Calculated properties

Within r2SCAN molecular dynamics, a recoiling Hf atom in HfO2 (monoclinic baddeleyite structure, axes a < b < c, β = 99°, bonded to 7 O, 192-atom cell at 0 K, kicked about 3° off the line of one of its bonds, towards that neighbour, 3° from pointing at a bonded neighbour, 112° from the c axis, on a line that passes 0.2 Å from the O atom 2.0 Å ahead) is found to have a maximum kinetic energy of any atom other than the PKA at a recoil energy of 11.9 eV of 1.3 eV, a maximum kinetic energy of any atom other than the PKA at a recoil energy of 17.2 eV of 2.1 eV, a maximum kinetic energy of any atom other than the PKA at a recoil energy of 20.6 eV of 2.5 eV, a maximum kinetic energy of any atom other than the PKA at a recoil energy of 24.8 eV of 3.3 eV, a maximum kinetic energy of any atom other than the PKA at a recoil energy of 29.7 eV of 4.1 eV and a maximum kinetic energy of any atom other than the PKA at a recoil energy of 35.7 eV of 5.2 eV.